First-principles data

| Formula | Space group | Theory | Result |
|---|---|---|---|
| IrAg2KBr8 | P-1 | r2SCAN+rVV10 | 3p-projected electron count per K site in the occupied bands 6.0; occupied K 3p band centre relative to EF -12.44 eV; 4d-projected electron count per Ag site in the occupied bands 9.7; occupied Ag 4d band centre relative to EF -3.24 eV; 5d-projected electron count per Ir site in the occupied bands 7.5; occupied Ir 5d band centre relative to EF -2.50 eV |
| Nb2MnO6 | C2/m | r2SCAN+U | 3d-projected electron count per Mn site in the occupied bands 5.1; band center ε_3d − E_VBM of occupied Mn states -2.37 eV; 4d-projected electron count per Nb site in the occupied bands 2.6; band center ε_4d − E_VBM of occupied Nb states -4.66 eV; 2p-projected electron count per O site in the occupied bands 4.9; band center ε_2p − E_VBM of occupied O states -3.43 eV |
| C21H10BrClMnNO4 | P-1 | r2SCAN+rVV10 | 2p-projected electron count per N site in the occupied bands 3.5; band center ε_2p − E_VBM of occupied N states -5.43 eV; 1s-projected electron count per H site in the occupied bands 0.7; band center ε_1s − E_VBM of occupied H states -6.06 eV; 3d-projected electron count per Mn site in the occupied bands 5.8; band center ε_3d − E_VBM of occupied Mn states -1.49 eV |
| Zn3Ni4Mn | R-3m | r2SCAN | 3d-projected electron count per Mn site in the occupied bands 5.7; occupied Mn 3d band centre relative to EF -2.92 eV; 3d-projected electron count per Ni site in the occupied bands 9.0; occupied Ni 3d band centre relative to EF -2.08 eV; 3d-projected electron count per Zn site in the occupied bands 10; occupied Zn 3d band centre relative to EF -7.42 eV |
| CsH3FPO4 | Pbca | r2SCAN | 2p-projected electron count per O site in the occupied bands 5.0; band center ε_2p − E_VBM of occupied O states -2.54 eV; 2p-projected electron count per F site in the occupied bands 5.7; band center ε_2p − E_VBM of occupied F states -2.51 eV |
| Mo3WSe2S6 | P-6m2 | r2SCAN+rVV10 | 5d-projected electron count per W site in the occupied bands 4.9; 4d-projected electron count per Mo site in the occupied bands 5.2; band center ε_4d − E_VBM of occupied Mo states -3.48 eV; 4p-projected electron count per Se site in the occupied bands 4.2; band center ε_4p − E_VBM of occupied Se states -3.39 eV; 3p-projected electron count per S site in the occupied bands 4.3 |
| Rh2LaSb | Pnma | r2SCAN | 5s-projected electron count per Sb site in the occupied bands 1.4; occupied Sb 5s band centre relative to EF -10.26 eV; 5p-projected electron count per Sb site in the occupied bands 3.3; occupied Sb 5p band centre relative to EF -3.84 eV |
| Ta3WP6O24 | R3 | r2SCAN+U | 2p-projected electron count per O site in the occupied bands 5.0; band center ε_2p − E_VBM of occupied O states -5.51 eV |
| Au3Ta | P4/mmm | r2SCAN | 5d-projected electron count per Ta site in the occupied bands 4.1; occupied Ta 5d band centre relative to EF -2.71 eV; 5d-projected electron count per Au site in the occupied bands 9.6; occupied Au 5d band centre relative to EF -4.85 eV |
| Pt8Ni2Nb | C2/m | r2SCAN | 4d-projected electron count per Nb site in the occupied bands 4.0; occupied Nb 4d band centre relative to EF -3.78 eV; 3d-projected electron count per Ni site in the occupied bands 8.7; occupied Ni 3d band centre relative to EF -2.04 eV; 5d-projected electron count per Pt site in the occupied bands 8.9; occupied Pt 5d band centre relative to EF -3.65 eV |
| ZrPdGa | P63/mmc | r2SCAN | 4p-projected electron count per Ga site in the occupied bands 2.4; occupied Ga 4p band centre relative to EF -2.80 eV |
| ThCu2Ra2Se5 | C2/m | r2SCAN+rVV10 | 3d-projected electron count per Cu site in the occupied bands 9.8; band center ε_3d − E_VBM of occupied Cu states -1.90 eV; 6d-projected electron count per Th site in the occupied bands 2.4; 5f-projected electron count per Th site in the occupied bands 0.6; band center ε_5f − E_VBM of occupied Th states -1.85 eV; 4p-projected electron count per Se site in the occupied bands 5.0 |